Calculated properties

r²SCAN+rVV10 on r²SCAN geometries gives one impact of a neutral 50 eV Ar atom on two-dimensional WSe$_{2}$ monolayer (impact along the surface normal, aimed at 0.1 Å from the centre of the broadest gap between the top-lying atoms, b = 1.81 Å and b = 1.94 Å relative to two top Se atoms, slab at 0 K, at the peak of the force on the projectile) (remark: not checked against measurements; one trajectory, not a mean) a potential energy (relative to the slab at rest and the projectile far away) of 14.75 eV. RPBE on r²SCAN geometries gives one impact of a neutral 25 eV Ar atom on fluorinated monoclinic HfO$_{2}$($\bar{1}$11) with 18.3 F per nm², after 4.6 exchanges per nm² of O for 2 F (normal incidence, impact line 0.85 Å from a F atom 2.1 Å below the top and 1.61 Å from a Hf atom 2.9 Å below the top, slab at 0 K, at peak force on the projectile) (remark: not checked against measurements; one trajectory, not a mean) a potential energy (relative to the slab at rest and the projectile far away) of 7.90 eV. r²SCAN+rVV10 on r²SCAN geometries predicts that one impact of a neutral 25 eV Ar atom on AlN(0001) with 0.75 ML NH$_{2}$ and 0.25 ML NH$_{3}$ on top Al sites (incident along the normal, on a line that passes 0.88 Å from H 0.5 Å above the top and 0.77 Å from H 0.3 Å above the top, slab at 0 K, at the moment of the greatest force on the projectile) (remark: not checked against measurements; one trajectory, not a mean) has a potential energy (relative to the slab at rest and the projectile far away) of 9.05 eV. PBEsol on r²SCAN geometries gives one impact of a neutral 50 eV Ar atom on a-Si$_{3}$N$_{4}$ with F and NH after structural rearrangement (0° incidence, aimed 0.1 Å from the midpoint of the widest opening between the uppermost atoms, line of flight 0.24 Å from a H atom lying 1.7 Å beneath the top and 0.37 Å from a N atom lying 2.5 Å beneath the top, T$_{slab}$ = 0 K, at the force maximum on the projectile) (remark: not checked against measurements; one trajectory, not a mean; a learned potential made the glass) a potential energy (relative to the slab at rest and the projectile far away) of 11.70 eV. RPBE on r²SCAN geometries gives one impact of a neutral 25 eV Br atom on bromine-terminated silicon (100) in the 2×1 reconstruction (one Br at each end of every dimer) (θ$_{i}$ = 0°, b = 0.93 Å from Br at +2.1 Å and 0.70 Å from Si at 0 Å relative to the top, T$_{slab}$ = 0 K, at max force on the projectile) (remark: not checked against measurements; one trajectory, not a mean) a potential energy (relative to the slab at rest and the projectile far away) of 9.38 eV. PBEsol on r²SCAN geometries predicts that one impact of a neutral 50 eV Ar atom on bare Ge(100), with buckled dimers (p(2×2)) (incident along the normal, aimed at a point 0.1 Å from the highest Ge atom, on a line that passes 0.10 Å from Ge at the top and 1.87 Å from Ge 1.6 Å below the top, slab at 0 K, at the moment of the greatest force on the projectile) (remark: not checked against measurements; one trajectory, not a mean) has a potential energy (relative to the slab at rest and the projectile far away) of 30.34 eV. PBEsol on r²SCAN geometries gives one impact of a neutral 25 eV Ar atom on adsorbate-free Cu(100) (θ = 0°, trajectory passing 0.95 Å from one outermost Cu and 1.75 Å from a second outermost Cu, substrate at 0 K, snapshot at the projectile's peak force) (remark: not checked against measurements; one trajectory, not a mean) a potential energy (relative to the slab at rest and the projectile far away) of 11.31 eV. RPBE on r²SCAN geometries gives one impact of a neutral 25 eV Kr atom on monolayer of MoS2 (incident along the normal, on a line that passes 1.44 Å from S at the top and 1.89 Å from S at the top, slab at 0 K, at the moment of the greatest force on the projectile) (remark: not checked against measurements; one trajectory, not a mean) a potential energy (relative to the slab at rest and the projectile far away) of 10.29 eV. DFT-r2SCAN gives one impact of a neutral 50 eV Ar atom on (0001) surface of α-quartz SiO$_{2}$ with 9.7 geminal silanols per nm², after 6.3 OH/nm² have been substituted by Cl (incident along the surface normal, on a trajectory passing 1.52 Å from the Cl atom 0.7 Å above the top and 1.33 Å from the O atom 2.2 Å below the top, substrate at 0 K, at the moment of maximum force on the projectile) (remark: not checked against measurements; one trajectory, not a mean) a potential energy (relative to the slab at rest and the projectile far away) of 12.52 eV. PBEsol on r²SCAN geometries gives one impact of a neutral 50 eV Ar atom on initially bare TiN(100), after adding 8.4 Cl per nm² (incident along the normal, aimed at a point 0.1 Å from the highest atom, which is Cl, on a line that passes 0.10 Å from Cl 2.2 Å above the top and 0.10 Å from Ti at the top, slab at 0 K, at the moment of the greatest force on the projectile) (remark: not checked against measurements; one trajectory, not a mean) a potential energy (relative to the slab at rest and the projectile far away) of 24.34 eV. PBEsol on r²SCAN geometries gives one impact of a neutral 25 eV H atom on clean (100) surface of MgO (incident along the normal, on a line that passes 1.09 Å from O at the top and 1.11 Å from Mg at the top, slab at 0 K, at the moment of the greatest force on the projectile) (remark: not checked against measurements; one trajectory, not a mean) a potential energy (relative to the slab at rest and the projectile far away) of 16.17 eV. r²SCAN+rVV10 on r²SCAN geometries gives one impact of a neutral 8 eV He atom on adsorbate-free W(100) (normal incidence, impact parameter 1.87 Å to a topmost W and 0.60 Å to a second W 1.5 Å below the top, T = 0 K, at maximum force on the projectile) (remark: not checked against measurements; one trajectory, not a mean) a potential energy (relative to the slab at rest and the projectile far away) of 6.63 eV. RPBE on r²SCAN geometries predicts that one impact of a neutral 25 eV Ne atom on adsorbate-free Mo(110) (θ$_{i}$ = 0° from the normal, aim point 0.1 Å off the topmost Mo, impact parameter b = 0.10 Å (top Mo) and 1.47 Å (Mo, 2.1 Å deep), T$_{slab}$ = 0 K, at peak projectile force F$_{max}$) (remark: not checked against measurements; one trajectory, not a mean) has a potential energy (relative to the slab at rest and the projectile far away) of 21.46 eV. RPBE on r²SCAN geometries predicts that one impact of a neutral 5 eV H atom on pristine amorphous InGaZnO$_{4}$ surface (normal incidence, aimed 0.1 Å from the highest In atom, on a line passing 1.69 Å from O at the top and 0.10 Å from In 1.2 Å below the top, slab at 0 K, at the moment of greatest force on the projectile) (remark: not checked against measurements; one trajectory, not a mean; a learned potential made the glass) has a potential energy (relative to the slab at rest and the projectile far away) of 5.11 eV. DFT-r2SCAN predicts that one impact of a neutral 50 eV Ar atom on pristine (100)-oriented Si$_{0.5}$Ge$_{0.5}$ surface with p(2×2)-ordered asymmetric dimers (incident along the normal, aimed at a point 0.1 Å from the highest atom, which is Ge, on a line that passes 0.09 Å from Ge at the top and 1.84 Å from Ge 1.7 Å below the top, slab at 0 K, at the moment of the greatest force on the projectile) (remark: not checked against measurements; one trajectory, not a mean) has a potential energy (relative to the slab at rest and the projectile far away) of 31.35 eV. DFT-r2SCAN predicts that one impact of a neutral 35 eV Ar atom on single free-standing layer of hexagonal BN (incident along the normal, aimed at a point 0.1 Å from the middle of the widest gap between the top atoms, on a line that passes 1.35 Å from N at the top and 1.38 Å from B at the top, slab at 0 K, at the moment of the greatest force on the projectile) (remark: not checked against measurements; one trajectory, not a mean) has a potential energy (relative to the slab at rest and the projectile far away) of 16.32 eV.